{"compound": "tetragonal BaSrTi₂Sn₄O₁₂", "space_group": "#107", "method": "WC", "theoretical lowest direct bandgap [eV]": 1.551}
{"compound": "LaPtBiO", "space_group": "P4/nmm", "method": "DFT (PBEsol)", "E_form [eV/atom]": -1.68}
{"compound": "Ta3CrAl2C2", "space_group": "P3m1", "method": "r2SCAN meta-GGA", "E_form [eV/atom]": -0.45}
{"compound": "trigonal Nb₃Si₅C₈", "space_group": "#156", "method": "PET-OMAD-S (machine-learned potential)", "remark": "without LO-TO splitting", "highest-frequency Γ mode without LO–TO splitting [cm⁻¹]": 807}
{"compound": "hexagonal PtCu₁₅", "space_group": "#187", "method": "GFN1-xTB (tight binding)", "cell volume per atom [A^3/atom]": 14.1}
{"compound": "TaW3Si8", "space_group": "C2/m", "system": "+2.4% shear strain between [001] and [010]", "method": "r2SCAN meta-GGA", "electronic density of states near the Fermi level (within about 0.4 eV) [states/eV per atom]": 0.197, "energy relative to the unstrained structure [meV per atom]": 4.799, "shear component of the stress tensor [GPa]": 4.650}
{"compound": "tetragonal PtCd₈", "space_group": "#139", "method": "PET-OMAD-S (machine-learned potential)", "remark": "doubtful: the cell is unstable against strain in DFT", "elastic constant C44 [GPa]": 11.30, "Voigt-Reuss-Hill Poisson ratio ν_VRH": 0.424, "polycrystalline longitudinal sound velocity [km s⁻¹]": 3.099, "speed of sound (shear waves, polycrystal) [km s⁻¹]": 1.124, "θ_D from elastic constants [K]": 141.5}
{"compound": "monoclinic Ca₂GeO₄ (calcium orthogermanate)", "space_group": "#14", "method": "r2SCAN meta-GGA", "m_e* [m_0]": 0.44}
{"compound": "orthorhombic TaWIrRh₅", "space_group": "#38", "method": "DFT (PBEsol)", "electronic density of states near the Fermi level (within about 0.2 eV) [states/eV per atom]": 0.567, "modulus of rigidity (Hill average) [GPa]": 167.5, "Young's modulus (Voigt–Reuss–Hill average) [GPa]": 427.4, "Voigt-Reuss-Hill Poisson ratio ν_VRH": 0.276, "polycrystalline longitudinal sound velocity [km s⁻¹]": 5.860, "speed of sound (shear waves, polycrystal) [km s⁻¹]": 3.259}
{"compound": "hexagonal NbSe (niobium monoselenide)", "space_group": "#187", "method": "optB86b-vdW", "electronic density of states near the Fermi level (within about 0.2 eV) [states/eV per atom]": 0.701, "average band velocity magnitude at E_F [10⁵ m/s]": 4.902}
{"compound": "monoclinic Rb₂SnSeTe", "space_group": "#11", "method": "HSE06 hybrid DFT", "remark": "doubtful", "photon energy at which the absorption coefficient reaches 10 μm⁻¹ [eV]": 2.012, "optical reflectivity at a wavelength of 589 nm [%]": 31.50}
{"compound": "rhombohedral HfOI₂", "space_group": "#160", "system": "at 0.5 GPa", "method": "HSE06+D3", "theoretical lowest direct bandgap [eV]": 1.889, "median optical transition energy [eV]": 6.416}
{"compound": "tetragonal CO₂ (carbon dioxide)", "space_group": "#136", "method": "TASK", "remark": "doubtful", "direction-averaged hole mass m_h (harmonic mean) [m_0]": 3.494}
{"compound": "rhombohedral Mn₃WO₆", "space_group": "#148", "system": "-0.5% uniaxial strain along [11-20]", "method": "DFT (PBEsol)", "remark": "not the ground state", "theoretical bandgap energy [eV]": 0.29}
{"compound": "orthorhombic V₆Cr₅Tl", "space_group": "#71", "method": "SOGGA", "remark": "doubtful: it includes the strain energy of another functional's geometry", "E_form [eV/atom]": 0.09}
{"compound": "tetragonal Cs₂HfClBr₅", "space_group": "#107", "method": "DFT (PBEsol)", "E_form [eV/atom]": -1.89}